formula; symmetry; case; method; remark; result
CrRh; Pmma; -; LAK; -; "density of states N(E) averaged over approximately EF ± 0.2 eV 1.040 states/eV per atom; Fermi velocity averaged over the Fermi surface 3.523 10⁵ m/s"
Ni3Tl2SeS; No. 160; at the lattice parameters of Pd3Tl2SeS; BEEF-vdW; -; density of states N(E) averaged over approximately EF ± 0.2 eV 1.198 states/eV per atom
WTi2Ge2Si4; No. 12; at the lattice parameters of WMo2Ge2Si4; r2SCAN meta-GGA; -; density of states N(E) averaged over approximately EF ± 0.2 eV 0.389 states/eV per atom
manganese vanadium boride (MnVB6); No. 8; -; r2SCAN meta-GGA; -; "density of states N(E) averaged over approximately EF ± 0.2 eV 0.235 states/eV per atom; spin polarisation of the electronic states near the Fermi level 28.30 %; maximum spin magnetic moment on a single atom 1.463 Bohr magnetons"
intermetallic Mn5Co3PtNi; No. 99; -; DFT-LDA; -; "density of states N(E) averaged over approximately EF ± 0.2 eV 0.865 states/eV per atom; spin polarisation of the electronic states near the Fermi level 47.98 %; maximum spin magnetic moment on a single atom 3.232 Bohr magnetons"
intermetallic Cr3Au5; No. 65; -; MS1; not the ground state; "density of states N(E) averaged over approximately EF ± 0.2 eV 0.564 states/eV per atom; spin polarisation of the electronic states near the Fermi level 39.84 %; maximum spin magnetic moment on a single atom 3.847 Bohr magnetons"
intermetallic Rh3NiAl6; No. 38; at 4 gigapascals; r2SCAN+rVV10; -; density of states N(E) averaged over approximately EF ± 0.2 eV 0.426 states/eV per atom
intermetallic Mg2Y3Sn; No. 164; at the lattice parameters of Mg2Y3Al; mBEEF; -; density of states N(E) averaged over approximately EF ± 0.2 eV 0.588 states/eV per atom
intermetallic TiIr; No. 123; uniaxially strained by -0.8% along [001]; HSE12s+SOC; -; "density of states N(E) averaged over approximately EF ± 0.2 eV 0.605 states/eV per atom; Fermi velocity averaged over the Fermi surface 5.399 10⁵ m/s; uniaxial stress (tension positive) -2.550 GPa"
Ta2Mo5; C2/m; -; HSE06 hybrid DFT; -; density of states N(E) averaged over approximately EF ± 0.2 eV 0.404 states/eV per atom
intermetallic WRu4; No. 87; -; DFT (PBEsol); -; "density of states N(E) averaged over approximately EF ± 0.2 eV 1.008 states/eV per atom; G_Hill 172.3 GPa; Hill Young's modulus EH 441.4 GPa; c11 529.6 GPa; c12 218.3 GPa; c13 260.4 GPa"
cobalt nickel silicide (Co2NiSi2); No. 156; at the lattice parameters of Pd2NiSi2; OFR2; -; "density of states N(E) averaged over approximately EF ± 0.2 eV 0.832 states/eV per atom; spin polarisation of the electronic states near the Fermi level -23.34 %; maximum spin magnetic moment on a single atom 1.963 Bohr magnetons"
Pd2Au3AgIn3; P-62m; at 5 GPa; vdW-DF3-opt1; -; density of states N(E) averaged over approximately EF ± 0.2 eV 0.322 states/eV per atom
niobium iron antimonide (Nb6FeSb2); No. 189; -; DFT (PBEsol); -; "density of states N(E) averaged over approximately EF ± 0.2 eV 0.724 states/eV per atom; G_Hill 69.37 GPa; Hill Young's modulus EH 184.6 GPa; c11 286.9 GPa; c12 148.7 GPa; c13 129.9 GPa"
manganese palladium sulfide (MnPdS2); No. 166; -; PBEsol+SOC; -; "density of states N(E) averaged over approximately EF ± 0.2 eV 0.577 states/eV per atom; maximum spin magnetic moment on a single atom 1.967 Bohr magnetons; maximum absolute site-resolved orbital moment m_orb 0.009 Bohr magnetons"
intermetallic LuAl2; No. 191; -; DFT (PBEsol); -; "density of states N(E) averaged over approximately EF ± 0.2 eV 0.357 states/eV per atom; Fermi velocity averaged over the Fermi surface 6.309 10⁵ m/s"